{"compound": "LaRuSi", "space_group": "P4/nmm, #129", "method": "r²SCAN+rVV10", "crystal density [g/cm^3]": 6.98, "E_coh [eV/atom]": 6.07, "DOS at the Fermi level [per eV per atom]": 0.73}
{"compound": "full-Heusler Ru2VSi", "method": "DFT (r2SCAN)", "crystal density [g/cm^3]": 9.11, "signed distance to the hull of all other phases (positive above) [meV atom⁻¹]": -76, "E_coh [eV/atom]": 6.13, "DOS at the Fermi level [per eV per atom]": 0.51}